| Compound | Symmetry | System | Theory | Result |
|---|---|---|---|---|
| ordered Mg₀.₅Hg₀.₅S | No. 156 | under uniaxial strain of +2.25% in the [11̄00] direction | r²SCAN+D3(BJ) | energy relative to the unstrained cell 1.796 meV/atom; uniaxial stress, positive in tension 1.093 GPa |
| ordered Si₀.₅Ge₀.₅ | No. 164 | -0.75% (0001) biaxial strain | WC | energy relative to the unstrained cell 1.558 meV/atom; mean in-plane stress, positive in tension -1.556 GPa |
| ordered PbCdS₁.₅Se₀.₅ | No. 166 | shear strain of +1.2% between the [11̄00] and [0001] directions | r2SCAN | energy relative to the unstrained cell 0.372 meV/atom; shear stress 0.415 GPa |
| palmierite-type Ba₃Nb₂O₈ | - | -3% (101̄0) biaxial strain | r2SCAN | energy relative to the unstrained cell 15.40 meV/atom; mean in-plane stress, positive in tension -4.805 GPa |
| ordered Si₀.₅Ge₀.₂₅Sn₀.₂₅ | No. 156 | -3% (101̄0) biaxial strain | GFN1-xTB (tight binding) | energy relative to the unstrained cell 19.20 meV/atom; mean in-plane stress, positive in tension -4.129 GPa |
| RbK2InCl4 | P2/m | +1.5% biaxial strain in the (001) plane | PET-OMat-S (machine-learned potential) | energy relative to the unstrained cell 1.121 meV/atom; mean in-plane stress, positive in tension 0.345 GPa |
| C15 NbCo₂ | - | [111] axis strained by +3%, remaining dimensions unchanged | SevenNet-0 (machine-learned potential) | energy relative to the unstrained cell 9.260 meV/atom; uniaxial stress, positive in tension 7.514 GPa |
| ZnAlAsS | No. 160 | -2.4% (0001) biaxial strain | PBEsol+D3(BJ) | energy relative to the unstrained cell 12.64 meV/atom; mean in-plane stress, positive in tension -4.093 GPa |
| Al₅C₃N | No. 186 | (0001) plane strained biaxially by +2%, remaining dimensions unchanged | PBEsol | energy relative to the unstrained cell 12.15 meV/atom; mean in-plane stress, positive in tension 8.212 GPa |
| SrAl₄O₇ (strontium aluminum oxide) | No. 15 | under uniaxial strain of -1% in the [010] direction | PBEsol | energy relative to the unstrained cell 0.628 meV/atom; uniaxial stress, positive in tension -1.526 GPa |
| GaAlP2 | P-4m2 | +3% uniaxial strain along [100], other dimensions held | PBEsol+D3(BJ) | energy relative to the unstrained cell 8.806 meV/atom; uniaxial stress, positive in tension 4.662 GPa |
| SrAl2Te4 | I422 | -2.25% biaxial strain in the (001) plane | r2SCAN | energy relative to the unstrained cell 5.748 meV/atom; mean in-plane stress, positive in tension -1.269 GPa |
| alpha-AgGaO₂ | - | shear strain of +3% between the [112̄0] and [0001] directions | PET-OMAD-S+D3(BJ) (machine-learned potential) | energy relative to the unstrained cell 0.349 meV/atom; shear stress 0.296 GPa |
| Hg2Zn4S3Se3 | P3m1 | +2% uniaxial strain along [0001] | r2SCAN | energy relative to the unstrained cell 2.747 meV/atom; uniaxial stress, positive in tension 1.916 GPa |
| ordered Sn₀.₇₅Ge₀.₂₅S₀.₅Se₁.₅ | No. 156 | +1.6% (0001) biaxial strain | MACE-MPA-0+D3(BJ) (machine-learned potential) | energy relative to the unstrained cell 4.458 meV/atom; mean in-plane stress, positive in tension 1.793 GPa |
| ordered Sc₀.₇₅Al₀.₂₅N | No. 221 | +1.5% (001) biaxial strain | rMS-RPBEl | energy relative to the unstrained cell 6.108 meV/atom; mean in-plane stress, positive in tension 6.021 GPa |